Calculated properties

SbVSe4, two-dimensional crystal, in the unit cell of SbNbSe4; DFT-PBE; WF 5.6 eV
AlGaCuS4, sheet; DFT-r2SCAN (remark: doubtful); WF 6.8 eV
MoReS4, two-dimensional crystal; DFT-PBEsol; WF 4.5 eV
BiTaTe2Se2, two-dimensional crystal; DFT-PBEsol; WF 5.1 eV
TiMo2S6, two-dimensional crystal, in the unit cell of TiSn2S6; RPBE; WF 5.9 eV
VMoSe2Te2, two-dimensional crystal, in the unit cell of WMoSe2Te2; DFT-PBE (remark: doubtful); WF 5.1 eV
FeBr2, sheet; DFT-PBEsol; WF 5.1 eV
TiSnS2Se2, two-dimensional crystal; BLYP; WF 5.7 eV
FeCoO4, two-dimensional crystal; DFT (LDA); WF 7.7 eV
TiSe2, two-dimensional crystal, biaxially strained in plane by +0.5%; revPBE; WF 5.2 eV
TaW2S5Se, two-dimensional crystal; DFT-PBE (remark: doubtful); WF 5.7 eV
WReS2Se2, two-dimensional crystal; LDA+SOC (remark: doubtful); WF 4.5 eV
MoTe2, two-dimensional crystal; DFT-PBEsol; WF 4.6 eV
ordered HfS0.75Te0.75Se0.5, two-dimensional crystal, biaxially strained in plane by +2%; DFT-PBE; WF 4.9 eV
WSnSe4, two-dimensional crystal; HSE03 (remark: doubtful: this k-mesh is coarse for a metal); WF 5.3 eV
HfZrVSe6, sheet, +2% biaxial strain in its plane; PW91; WF 5.5 eV